Calculated properties

| Compound | Symmetry | Case | Method | Remark | Result |
|---|---|---|---|---|---|
| La-Y-Pd-Cu compound LaYPdCu | F-43m, cubic | Ni replacing Cu (Ni_Cu), 1 out of 8 | optPBE-vdW | doubtful: it includes the strain energy of another functional's geometry | substitutional energy -0.26 eV |
| lanthanum yttrium scandium oxide (LaYSc2O6) | Pmn2_1, orthorhombic | (110) surface, d_slab = 9.3 Å | HISS+SOC | - | electron affinity χ 1.14 eV |
| Nb-W-Mo compound Nb2WMo3 | Cmmm, orthorhombic | (010) surface, d_slab = 20.2 Å | r2SCAN+SOC | - | work function 4.55 eV |
| Ti-Fe-Al compound Ti3Fe2Al | P4/mmm, tetragonal | (101) surface, d_slab = 5.6 Å | r2SCAN | - | work function 3.89 eV |
| magnesium cadmium zinc sulfide (MgCd3Zn2S6) | P31m, trigonal | (10-10) surface, d_slab = 6.0 Å | PBEsol | - | specific surface energy 0.42 J/m2 |
| Ti2Pt3 | Cmcm | - | r2SCAN | - | E_f -1.01 eV/atom |
| ZrPd2Al5 | - | (100) film, about 10 Å thick (on the ordered crystal's own axes) | WC | - | density of states within about 0.2 eV of the Fermi energy 0.377 states/eV per atom |
| YZrP2 | R-3m | - | PET-OMat-S (machine-learned potential) | - | average volume per atom 20.3 Å3/atom |
| LuOBr (lutetium oxide bromide) | - | Te replacing Br (Te_Br) in a sheet, 12.5% Te doping | HSE06 | doubtful | total spin magnetic moment of the cell 1 Bohr magnetons; maximum spin magnetic moment on a single atom 0.639 Bohr magnetons |
| Zr-Ti-Zn compound Zr4TiZn | Cmmm, orthorhombic | (010) surface, d_slab = 12.9 Å | r2SCAN+SOC | - | density of states within about 0.2 eV of the Fermi energy 1.537 states/eV per atom |
| Sr-Cu-Ga-Al compound SrCuGa2Al | I-4m2, tetragonal | Cd replacing Ga (Cd_Ga), 1 out of 10 | vdW-DF3-opt2 | doubtful: it includes the strain energy of another functional's geometry | substitutional energy 0.62 eV |
| zirconium gallium oxide (Zr3GaO) | Cmcm, orthorhombic | (100) surface, d_slab = 3.5 Å | r2SCAN | - | mean nearest-neighbour distance 2.251 angstrom; height difference between the highest and lowest nuclei in the film 2.273 angstrom; separation of the closest pair of atoms 2.064 angstrom |
| Ni6BSn2(111) | Fm-3m, cubic | d_slab = 4.3 Å | PBEsol | doubtful | density of states within about 0.2 eV of the Fermi energy 0.753 states/eV per atom |
| nickel platinum telluride (NiPtTe10) | C2/m, monoclinic | - | r2SCAN | - | density of states within about 0.4 eV of the Fermi energy 0.379 states/eV per atom; ΔE_mix vs. P2/m PtTe5 and P2/m NiTe5 2.678 meV per atom |
| LaAs2 (lanthanum diarsenide) | P2_1/c, monoclinic | (001) surface, d_slab = 5.1 Å | r2SCAN | - | electron affinity χ 3.29 eV |
| magnesium cadmium selenide (MgCd2Se3) | P-3m1, trigonal | (10-10) surface, d_slab = 3.4 Å | r2SCAN | - | computed bandgap energy 1.13 eV |
| IrCoZn6 | Pmm2 | neutral Zn vacancy (site 1 of 4), 32-atom cell | r2SCAN | - | density of states within about 0.4 eV of the Fermi energy 0.417 states/eV per atom |
| CaPbF6 | Fm-3m | V substituting for Pb, 1 in 4 | PBEsol | - | substitutional energy -4.26 eV |
| MgZn5S5Se | P3m1, trigonal | P replacing Se (P_Se), 1 out of 4 | PBEsol | - | substitutional energy 1.73 eV |
| copper nickel telluride (Cu3NiTe4) | P-43m, cubic | Sb replacing Te (Sb_Te), 1 out of 16 | SG4 | - | density of states within about 0.4 eV of the Fermi energy 0.665 states/eV per atom |
| BSe (boron monoselenide) | Fmm2, orthorhombic | 2D sheet, 3L | GW (G₀W₀@r2SCAN) | - | computed bandgap energy 3.53 eV |
| lead tin selenide (Pb3Sn2Se5) | R-3m, rhombohedral | (11-20) surface, d_slab = 8.5 Å | HSE06 | - | computed min. direct gap 1.492 eV |
| barium scandium gold telluride (BaScAuTe3) | Cmcm, orthorhombic | - | MGGAC | - | computed largest eigenvalue gap in the neighborhood of the Fermi level 0.771 eV; computed occupied-unoccupied gap 0.771 eV |
| SnSSe | I2_12_12_1, orthorhombic | As replacing Se (As_Se), 10% As doping | r2SCAN | - | total spin magnetic moment of the cell 1 Bohr magnetons; maximum spin magnetic moment on a single atom 0.528 Bohr magnetons |
| Ba2Fe2OS2F2 | I4/mmm, tetragonal | neutral vacant S site (Va_S), relative to the pure elements, supercell of 36 atoms | HSE06 | doubtful: it includes the strain energy of another functional's geometry | defect formation enthalpy ΔHf 4.52 eV |
| strontium nickel germanide (Sr3Ni4Ge4) | I-43m, cubic | neutral vacant Sr site (Va_Sr), cell size N_atoms = 33 | r2SCAN | - | density of states within about 0.4 eV of the Fermi energy 0.579 states/eV per atom |
| RbKZnGe | Amm2 | - | HSE06 | - | E_f -0.12 eV/atom |
| La6RuPt2Pd | R3 | neutral Pt vacancy (next to 6 La and 1 Ru), 30-atom cell, from the pure elements | PBEsol | - | defect formation enthalpy ΔHf 2.21 eV |
| Cu2Sb-type manganese aluminum germanide | - | neutral Al antisite on the Ge site (Al_Ge), relative to the pure elements, supercell of 24 atoms | PBEsol | - | defect formation enthalpy ΔHf 0.23 eV |
| potassium chromium oxide (K3CrO8) | I-42m, tetragonal | neutral native O interstitial (O_i), cell size N_atoms = 24 | PBEsol+U | - | computed largest eigenvalue gap in the neighborhood of the Fermi level 1.785 eV; computed occupied-unoccupied gap 1.785 eV |
| cesium thallium ruthenium fluoride (Cs2TlRuF6) | Fm-3m, cubic | (110) surface, d_slab = 13.0 Å | HSE06 | - | electron affinity χ 2.85 eV |
| Ti-Ta compound Ti2Ta5 | I4/mmm, tetragonal | (100) surface, d_slab = 6.5 Å | HSE06 | - | density of states within about 0.2 eV of the Fermi energy 0.774 states/eV per atom |